Simulation summary

1. K0.5Na0.5Ta0.75Sb0.25O3/Sr0.5Pb0.5Hf0.5Ge0.5O3, strained to NdGaO3 (001): a dielectric-dependent hybrid+SOC valence band discontinuity ΔEv (positive if higher in K0.5Na0.5Ta0.75Sb0.25O3) -1.419 eV, theoretical bandgap of K0.5Na0.5Ta0.75Sb0.25O3 4.578 eV, theoretical bandgap of Sr0.5Pb0.5Hf0.5Ge0.5O3 4.075 eV
2. chromium(100) deposited on MgRh2O4(100): r2SCAN+rVV10 with HSE06 band edges (remark: this method failed a lab check: a barrier's change between two metals on one substrate) n-type Schottky barrier height 0.88 eV, p-type Schottky barrier height 2.23 eV
3. film of silicon carbide (110) (F-43m) on lutetium oxide (110): r2SCAN+rVV10 interfacial work of separation 1.96 J/m^2, shortest film–substrate distance 1.67 Å, potential step due to the interface dipole 2.59 eV
4. film of dicobalt boride (101) on tetragonal lead titanate (100): r2SCAN+rVV10 shortest film–substrate distance 1.91 Å, potential step due to the interface dipole 0.36 eV
5. film of silver hexafluoroantimonate (110) on barium orthovanadate (01-12): r2SCAN+rVV10 interfacial work of separation 0.64 J/m^2, shortest film–substrate distance 2.12 Å, potential step due to the interface dipole 1.57 eV
6. arsenic substituted for nitrogen at the interface of AlN grown on GaN(0001), 2.85×10¹⁴ atoms/cm²: r2SCAN meta-GGA E(N site, bulk GaN) − E(main interface site) 0.00 eV, relative energy (N-site substitution in the 6th GaN atomic layer vs. main interfacial site) 0.00 eV, relative energy for N-site substitution in the fourth GaN atomic layer (main interface site = 0) 0.00 eV, energy change on moving the impurity from the main interface site to the N site in the second atomic layer of GaN 0.01 eV, E(N site, bulk AlN) − E(main interface site) 1.58 eV
7. Ga0.875Al0.125As/Al0.8125Ga0.1875As0.75Sb0.25, strained to GaAs (001): HSE06+SOC conduction band discontinuity ΔEc (positive if higher in Al0.8125Ga0.1875As0.75Sb0.25) 0.056 eV, valence band discontinuity ΔEv (positive if higher in Ga0.875Al0.125As) -0.076 eV, theoretical bandgap of Ga0.875Al0.125As 1.439 eV, theoretical bandgap of Al0.8125Ga0.1875As0.75Sb0.25 1.419 eV
8. P2/c ScTaO4(010) on R-3m BaNiF6(10-10): r2SCAN+rVV10 interfacial work of separation 0.60 J/m^2, shortest film–substrate distance 2.23 Å, potential step due to the interface dipole 0.30 eV
9. Co impurity in Pt at T = 850 K: r2SCAN meta-GGA grain-boundary segregation free energy ΔG_seg 0.146 eV, ΔE_seg (deepest site) -0.084 eV, change in crystal volume due to one solute atom -2.874 Å^3
10. copper niobium selenide (110) with a boron phosphide (110) overlayer: r2SCAN+rVV10 with HSE06 band edges valence band discontinuity ΔEv (positive if higher in BP) 0.20 eV, conduction band discontinuity ΔEc (positive if higher in BP) 0.00 eV
11. amorphous Hf0.7Al0.3O1.35N0.34 on Si: dielectric-dependent PBE0 (remark: a learned potential made the glass; this method failed its lab check) theoretical electronic band gap of the insulating layer 4.900 eV
12. strontium peroxide (001) with a magnesium tungstate (110) overlayer: r2SCAN+rVV10 with HSE06 band edges valence band discontinuity ΔEv (positive if higher in MgWO4) -2.15 eV, conduction band discontinuity ΔEc (positive if higher in MgWO4) -2.04 eV
13. H as an interstitial at the interface of Al(001) on GaAs(001), ending in As, 1.56×10¹⁴ per cm²: r2SCAN meta-GGA (remark: an idealized interface; this method failed its lab check on Si and Ge) energy of the interstitial configuration in the interior of the GaAs layer, measured from the primary interface site 1.80 eV, ΔE (main interface site → interfacial interstitial site) 0.00 eV, ΔE (main interface site → interstitial site in Al interior) 0.68 eV
14. film of triiron silicide (110) on lanthanum zirconate (110): r2SCAN+rVV10 shortest film–substrate distance 2.07 Å, potential step due to the interface dipole 2.03 eV
15. Pm-3m ThRh3(111) on P-3m1 ZrS2(0001): r2SCAN+rVV10 (remark: this method failed a lab check: work of separation) interfacial work of separation 1.59 J/m^2
16. film of diplatinum silicide (101) on nickel germanide (101): r2SCAN+rVV10 interfacial work of separation 2.73 J/m^2, shortest film–substrate distance 2.42 Å, interfacial contact potential 0.15 eV